DFT results

PW91 predicts that a neutral germanium monovacancy (V_Ge) (site 2 of 3) in monoclinic SnGe3Si2N8 in Pm (28-atom supercell) (remark: doubtful: the moment doesn't fit the electron count, so bands are partly filled on this k-mesh) has a net spin moment of the cell of 3.501 μB and a largest spin moment on one atom of 0.728 μB.
DFT-PBE gives Cl substituting for O (next to 1 Al, 1 Ga and 2 Sc) in Sc2GaAlO6 in Cm (1 in 24) a net spin moment of the cell of 1 μB and a largest spin moment on one atom of 0.307 μB.
DFT (LDA) gives zinc incorporated on the indium sublattice (Zn_In) (site 2 of 2) in rhombohedral GaAlIn2O6 in R3 (Zn doping level: 25%) (remark: doubtful: the moment doesn't fit the electron count, so bands are partly filled on this k-mesh) a net spin moment of the cell of 0.814 μB and a largest spin moment on one atom of 0.068 μB.
MS2 predicts that a neutral phosphorus monovacancy (V_P) (site 4 of 6) in monoclinic Al12P9Sb2As in Cm (24-atom supercell) (remark: doubtful: the moment doesn't fit the electron count, so bands are partly filled on this k-mesh) has a net spin moment of the cell of 0.889 μB and a largest spin moment on one atom of 0.113 μB.
DFT-PBEsol gives neutral interstitial silicon (Si_i) in monoclinic ordered Si0.5Ge0.375Sn0.125 in Pm (+0.75% biaxial strain in the (100) plane of the ordered structure, 32-atom supercell) a net spin moment of the cell of 0.000 μB and a largest spin moment on one atom of 0.000 μB.
SCAN gives phosphorus incorporated on the oxygen sublattice (P_O) (next to 1 W) in tetragonal WO3 in P4/nmm (1 in every 24 substituted) (remark: doubtful: the moment doesn't fit the electron count, so bands are partly filled on this k-mesh) a net spin moment of the cell of 1.222 μB and a largest spin moment on one atom of 0.469 μB.
optB88-vdW gives C substituting for N (site 4 of 4) in GaAl5N6 in R3 (16.7% C) a net spin moment of the cell of 0.946 μB and a largest spin moment on one atom of 0.440 μB.
DFT (LDA) gives fluorine incorporated on the oxygen sublattice (F_O) (next to 2 Si) in orthorhombic TiSi2O6 in C222 (F doping level: 4.17%) a net spin moment of the cell of 1 μB and a largest spin moment on one atom of 0.256 μB.